At the SevenNet-0 (machine-learned potential) level, Hf3 Pb1 (P6$_{3}$/mmc) (remark: doubtful: the cell is unstable against strain in DFT) shows a C44 of 10.89 GPa, a ν$_{H}$ of 0.423, a polycrystalline longitudinal elastic wave velocity v$_{l}$ of 3.078 km/s, a v$_{t}$ (polycrystal) of 1.127 km/s and a Debye temperature derived from elastic moduli of 134.9 K. According to PBEsol, a substitutional tin impurity at the silicon site (SnSi) (site 1 of 4) in O2 Si1 (P1) (1 out of 16) has a unit-cell parameter a of 4.967 Å, a b lattice parameter of 7.179 Å, a unit-cell parameter c of 7.190 Å, an average distance from the dopant site to its 4 nearest neighbors of 1.927 Å and an atomic volume change ΔΩ/Ω$_{0}$ of 2.337 %. At the LDA+U level, a substitutional manganese impurity at the molybdenum site (MnMo) (site 2 of 2) in β-MgMoO$_{4}$ (1 out of 4) shows a total magnetic moment per cell of 1 μB and a largest single-site spin moment (m$_{max}$) of 1.001 μB. At the r2SCAN+rVV10 level, the (010) face of Br2 O2 Pb4 S1 (C2/m) (t$_{film}$ = 6.1 Å) shows an electron affinity χ of 3.5 eV. According to PBEsol, the (11$\bar{2}$0) face of Bi1 Cl6 Cs1 Mn1 (P312) (t$_{film}$ = 3.4 Å) has a surface energy γ of 0.2 J/m². At the HISS level, the (100) face of Al1 Cu1 Zn2 (Pmmn) (t$_{film}$ = 4.3 Å) (remark: doubtful: it includes the strain energy of another functional's geometry) shows a surface energy γ of 0.8 J/m². At the r2SCAN level, Cu2 Gd1 (Fd$\bar{3}$m) shows a V/N of 17 Å³ per atom. At the r2SCAN level, a neutral vacancy on the cobalt sublattice (VCo) in Co2 Cu1 Nb1 (Fm$\bar{3}$m) (32-atom host supercell) shows an avg. 1NN radial relaxation around the defect (+ outward, − inward) of -0.072 Å and a greatest distance moved by any host atom of 0.109 Å. At the PBEsol level, a neutral silicon antisite on the tin site (SiSn) in C1 Ge5 Si5 Sn1 (Pmm2) (48-atom cell, chemical potentials of the pure elements) shows an E$_{form}$ of -0.4 eV. At the HSE06 level, N substituting for O in Rb2PuO2Cl4 (C2/m) (12.5% N) (remark: doubtful) shows a calculated widest band gap in the vicinity of the Fermi level of 2.344 eV and a calculated energy separation between the highest filled and lowest empty states of 2.344 eV. According to HSEsol, the (110) surface of YbIr (Pm-3m) (13.9 Å film) has a calculated band gap E$_{g}$ of 0.0 eV. According to r2SCAN, a substitutional carbon impurity at the nitrogen site (CN) in As2 Ga4 N1 P1 (Pmm2) (1 out of 4) has a unit-cell parameter a of 3.720 Å, a b lattice parameter of 7.577 Å, a unit-cell parameter c of 5.356 Å, an average distance from the dopant site to its 4 nearest neighbors of 2.033 Å and an atomic volume change ΔΩ/Ω$_{0}$ of 0.135 %. At the r2SCAN+D3(BJ)-ATM level, the (100) face of Ge2 Ti2 V1 (P4/mbm) (t$_{film}$ = 6.5 Å) shows an average DOS within approximately ±0.2 eV of the Fermi level of 0.524 states/eV per atom, a degree of spin polarisation around E$_{F}$ of -35.95 % and a largest single-site spin moment (m$_{max}$) of 2.225 μB. At the optB88-vdW level, Nb1 Ru3 Si2 (P4/mmm) (remark: doubtful) shows an average DOS within approximately ±0.4 eV of the Fermi level of 0.555 states/eV per atom. According to r2SCAN, F substituting for O (next to 2 Ir and 1 Ru) in RuIrO4 (Cmmm) (1 in 16) has an energy of substitution of -0.2 eV. According to PBEsol+DMFT, a substitutional iron impurity at the cobalt site (FeCo) (site 1 of 2) in C14 NbCo$_{2}$ (1 out of 24) has a largest persistent d-electron local moment in the paramagnet of 1.187 μB and a maximum instantaneous local moment of a d shell of 2.119 μB.